Calculated properties

ordered Mg0.5Zn0.5O (P3m1) (+2.4% uniaxial strain along [0001]) was studied in GGA-PBE, where its lattice constant a equals 3.277 Å, its lattice constant c equals 5.333 Å, its density equals 4.074 g/cm³, its mean distance to the nearest neighbour equals 2.001 Å, its shortest distance from Mg to its first shell of neighbours equals 1.987 Å and its longest distance from Mg to its first shell of neighbours equals 2.015 Å. Within GGA-PBEsol, LiAgCSe3 (Cc) is found to have a lattice constant a of 10.81 Å, a lattice constant b of 6.335 Å, a lattice constant c of 7.867 Å, a density of 4.886 g/cm³, a mean distance to the nearest neighbour of 2.101 Å and a β of the conventional cell of 113.4 °. Within GGA-PBE, GaInAsSb (Pmm2) (at 6 GPa) is found to have a lattice constant a of 4.207 Å, a lattice constant b of 4.248 Å, a lattice constant c of 6.016 Å, a density of 5.887 g/cm³, a mean distance to the nearest neighbour of 2.535 Å and a shortest distance from Ga to its first shell of neighbours of 2.479 Å. MoZrK2O6 (P4/mmm) (at 6 GPa) was studied in r²SCAN, where its lattice constant a equals 3.998 Å, its lattice constant c equals 8.035 Å, its density equals 4.672 g/cm³, its mean distance to the nearest neighbour equals 2.115 Å, its shortest distance from O to its first shell of neighbours equals 1.840 Å and its longest distance from O to its first shell of neighbours equals 1.999 Å.